First-principles data

r²SCAN predicts that FeLi3NaH6 in R-3m has a mass density of 1.72 g/cm^3, a decomposition energy (negative if stable) of -1 meV/atom and a cohesive energy E_c of 2.59 eV atom⁻¹.
r²SCAN gives Cr3TaH8 in Pm-3m a mass density of 6.68 g/cm^3, a decomposition energy (negative if stable) of 7 meV/atom, a cohesive energy E_c of 3.13 eV atom⁻¹ and a DOS at E_F of 0.23 per eV per atom.
r²SCAN gives Al4AgPd in P4/mmm a mass density of 5.01 g/cm^3, a decomposition energy (negative if stable) of 19 meV/atom, a cohesive energy E_c of 3.89 eV atom⁻¹ and a DOS at E_F of 0.34 per eV per atom.
r²SCAN predicts that Ta2Nb3 in I4/mmm has a mass density of 11.81 g/cm^3, a decomposition energy (negative if stable) of -3 meV/atom, a cohesive energy E_c of 7.04 eV atom⁻¹ and a DOS at E_F of 1.33 per eV per atom.